Computed values

formula	symmetry	system	method	remark	result
amorphous Hf$_2$Si$_2$O$_5$N$_2$ with one added Rh atom	-	total charge +1, E$_F$ halfway between the band edges, sample mean over cells with the metal at each cell's lowest-energy site	r²SCAN+rVV10 on r²SCAN geometries	not checked against measurements; a learned potential made the glass	solution energy with bulk rhodium as the reference state 1.94 eV; solution energy with a gas-phase Rh atom as reference -3.85 eV
Ta4N5	I4/m	Sc on Ta's site	RPBE on r²SCAN geometries	not checked against measurements	defect formation energy of dissolved Sc, chemical potentials fixed by bulk Sc and bulk Ta -1.73 eV
amorphous W$_{50}$Si$_{20}$N$_{30}$ with one added B atom	-	relaxed from the largest voids, site-averaged	r2SCAN	not checked against measurements; a learned potential made the glass; the glass settled further at some sites	solution energy with bulk boron as the reference state 0.09 eV
titanium mononitride	Fm$\bar{3}$m, cubic	gallium-on-nitrogen substitution	RPBE on r²SCAN geometries	not checked against measurements	defect formation energy of dissolved Ga, chemical potentials set by bulk Ga and N$_2$ 6.66 eV
nickel disilicide	Fm$\bar{3}$m, cubic	calcium-on-nickel substitution	RPBE on r²SCAN geometries	not checked against measurements	defect formation energy of dissolved Ca, chemical potentials fixed by bulk Ca and bulk Ni 5.15 eV
MoC	P-6m2	interstitial Na	PBEsol on r²SCAN geometries	not checked against measurements	E$_{sol}$(Na) vs. bulk Na 10.66 eV
ruthenium aluminide	Pm$\bar{3}$m, cubic	I trapped at a vacancy of Al, I neighbouring 8 Ru and 6 Al, vacancy creation included, I from HI precursor giving off H$_2$, Al removed to its elemental phase	RPBE on rescaled r²SCAN geometries	not checked against measurements	heat of solution without zero-point correction 3.71 eV; solution energy including r2SCAN zero-point energy 3.74 eV
single interstitial V atom in a-TiB$_2$	-	relaxed from the largest voids, site-averaged	r2SCAN	not checked against measurements; a learned potential made the glass; the glass settled further at some sites	solution energy with bulk vanadium as the reference state -1.13 eV
amorphous ZrO$_2$ with one added Mo atom	-	net charge 0, mean of per-cell minimum-energy sites	r2SCAN	not checked against measurements; a learned potential made the glass; an electronic state is unsure	solution energy with bulk molybdenum as the reference state 2.99 eV; solution energy with a gas-phase Mo atom as reference -2.63 eV
Ti$_2$AlN	P6$_3$/mmc, hexagonal	manganese-on-aluminum substitution	optB86b-vdW on r²SCAN geometries	not checked against measurements	defect formation energy of dissolved Mn, chemical potentials fixed by bulk Mn and bulk Al 1.37 eV
titanium diboride	P6/mmm, hexagonal	gold-on-boron substitution	r2SCAN	not checked against measurements; may not be converged with the cell's size	defect formation energy of dissolved Au, chemical potentials fixed by bulk Au and bulk B 6.88 eV
osmium	P6$_3$/mmc, hexagonal	potassium substitutional	optB86b-vdW on r²SCAN geometries	not checked against measurements	E$_{sol}$(K) vs. bulk K 7.43 eV
niobium disilicide	P6$_2$22, hexagonal	interstitial gold	RPBE on r²SCAN geometries	not checked against measurements	E$_{sol}$(Au) vs. bulk Au 4.01 eV
an extra Ni atom in amorphous GeS2	-	charge -1, Fermi level at mid-gap, mean over cells' lowest sites	r²SCAN+rVV10 on r²SCAN geometries	not checked against measurements; a learned potential made the glass; the guest binds to a flaw of the glass in some cells; the glass settled further in some cells	solution energy with bulk nickel as the reference state 0.07 eV; solution energy with a gas-phase Ni atom as reference -4.78 eV
excess W atom in a SiC:H dielectric with 42% H	-	total charge +3, E$_F$ halfway between the band edges, sample mean over cells with the metal at each cell's lowest-energy site	PBEsol on r²SCAN geometries	not checked against measurements; the glass is a bond-switching model; charge or spin leaves the guest in some cells	solution energy with bulk tungsten as the reference state 7.76 eV; solution energy with a gas-phase W atom as reference -1.39 eV
an extra Ba atom in porous organosilicate glass (SiCOH) with two methyl groups to three Si	-	charge +1, Fermi level at mid-gap, mean over cells' lowest sites	DD-PBE0 on r²SCAN geometries	not checked against measurements; the glass is a bond-switching model	solution energy with a gas-phase Ba atom as reference -3.11 eV
zirconium monocarbide	Fm$\bar{3}$m, cubic	iron-on-zirconium substitution	RPBE on r²SCAN geometries	not checked against measurements	defect formation energy of dissolved Fe, chemical potentials fixed by bulk Fe and bulk Zr 4.77 eV
rhodium silicide	Pnma, orthorhombic	tantalum-on-rhodium substitution	PBEsol on r²SCAN geometries	not checked against measurements; may not be converged with the cell's size	defect formation energy of dissolved Ta, chemical potentials fixed by bulk Ta and bulk Rh 2.07 eV
Ta$_4$N$_3$	I4/mmm, tetragonal	molybdenum-on-tantalum substitution, rocksalt superstructure with ordered vacancies, minimum over the inequivalent sites	optB86b-vdW on r²SCAN geometries	not checked against measurements	defect formation energy of dissolved Mo, chemical potentials fixed by bulk Mo and bulk Ta 0.99 eV
amorphous La$_2$Si$_2$O$_7$ with one added Rh atom	-	total charge -1, E$_F$ halfway between the band edges, sample mean over cells with the metal at each cell's lowest-energy site	PBEsol on r²SCAN geometries	not checked against measurements; a learned potential made the glass	solution energy with bulk rhodium as the reference state 3.10 eV; solution energy with a gas-phase Rh atom as reference -3.58 eV
IrSi	Pnma	Ar trapped at a vacancy of Si, Ar next to 6 Ir and 2 Si, including the vacancy's formation, Ar taken from Ar gas, removed Si referred to the pure element	PBEsol on rescaled r²SCAN geometries	not checked against measurements	heat of solution without zero-point correction 8.21 eV; solution energy including r2SCAN zero-point energy 8.25 eV
iridium dioxide	P4$_2$/mnm, tetragonal	Cl trapped at a vacancy of O, Cl neighbouring 3 Ir and 5 O, vacancy creation included, Cl from HCl precursor giving off H$_2$, O removed to its elemental phase	r2SCAN	not checked against measurements	heat of solution without zero-point correction 4.04 eV; E$_{sol}$ (with ZPE) 4.07 eV
titanium monosilicide	Pnma, orthorhombic	beryllium-on-titanium substitution, Δμ$_i$ ≤ 0 and vacancy E$_f$ ≥ 0 as the only bounds on the rich limits, no limits from other compounds	PBEsol on r²SCAN geometries	not checked against measurements	dissolution energy of Be from bulk Be (Ti-rich) 3.37 eV; dissolution energy of Be from bulk Be (Si-rich) 1.66 eV
Si$_{40}$O$_{70}$ model of amorphous SiOₓ with x = 1.75	-	one N2 molecule, most favorable site in one cell, center to nearest glass atom 3.39 Å before insertion, shortest contact after insertion 3.22 Å for N–O	PBE0-D3(BJ) on r²SCAN+rVV10 geometries	not checked against measurements; the glass is a bond-switching model	E(host + dissolved gas) − E(host) − E(free gas) -0.32 eV
an extra Rh atom in amorphous Si4O5N2	-	charge +3, Fermi level at mid-gap, mean over cells' lowest sites	PBEsol on r²SCAN geometries	not checked against measurements; a learned potential made the glass; an electronic state is unsure	solution energy with bulk rhodium as the reference state 8.72 eV; solution energy with a gas-phase Rh atom as reference 2.05 eV
dinickel silicide	Pnma, orthorhombic	calcium-on-silicon substitution, Δμ$_i$ ≤ 0 and vacancy E$_f$ ≥ 0 as the only bounds on the rich limits, no limits from other compounds	RPBE on r²SCAN geometries	not checked against measurements	dissolution energy of Ca from bulk Ca (Ni-rich) 1.09 eV; dissolution energy of Ca from bulk Ca (Si-rich) 2.64 eV
Ru2Al3	I4/mmm	Mn on Ru's site	optB86b-vdW on r²SCAN geometries	not checked against measurements	defect formation energy of dissolved Mn, chemical potentials fixed by bulk Mn and bulk Ru 1.13 eV
TaN	P-6m2	Os on Ta's site, rich limits set by the pure elements or spontaneous vacancies, ignoring other compounds	r2SCAN	not checked against measurements	dissolution energy of Os from bulk Os (Ta-rich) 4.96 eV; dissolution energy of Os from bulk Os (N-rich) 2.31 eV
vanadium aluminum carbide	P6$_3$/mmc, hexagonal	interstitial tungsten	PBEsol on r²SCAN geometries	not checked against measurements; it pushes an atom of Al off its site	E$_{sol}$(W) vs. bulk W 4.78 eV
dititanium nitride	P4$_2$/mnm, tetragonal	cadmium-on-nitrogen substitution, Δμ$_i$ ≤ 0 and vacancy E$_f$ ≥ 0 as the only bounds on the rich limits, no limits from other compounds	optB86b-vdW on r²SCAN geometries	not checked against measurements	dissolution energy of Cd from bulk Cd (Ti-rich) 5.18 eV; dissolution energy of Cd from bulk Cd (N-rich) 9.53 eV
hafnium diboride	P6/mmm, hexagonal	sodium-on-hafnium substitution, Δμ$_i$ ≤ 0 and vacancy E$_f$ ≥ 0 as the only bounds on the rich limits, no limits from other compounds	RPBE on r²SCAN geometries	not checked against measurements; may not be converged with the cell's size	dissolution energy of Na from bulk Na (Hf-rich) 3.96 eV; dissolution energy of Na from bulk Na (B-rich) 1.03 eV
an extra Ti atom in amorphous Al3O3N	-	charge +2, Fermi level at mid-gap, mean over cells' lowest sites	PBEsol on r²SCAN geometries	not checked against measurements; a learned potential made the glass; an electronic state is unsure	solution energy with bulk titanium as the reference state 0.00 eV; solution energy with a gas-phase Ti atom as reference -5.82 eV